Computed values

ωB97X-D3(BJ) predicts that gaseous Nb(iPr)Cl4⁺ (doublet, cation of: tetrachloro(isopropyl)niobium) has a Hirshfeld charge on the Nb atom of 0.80 e, a Hirshfeld charge on the isopropyl ligand of 0.24 e, a Hirshfeld charge on each Cl atom of -0.02 e, a Hirshfeld spin population on the Nb atom of 0.15, a Hirshfeld spin population on the isopropyl ligand of 0.74 and a Hirshfeld spin population on each Cl atom of 0.04.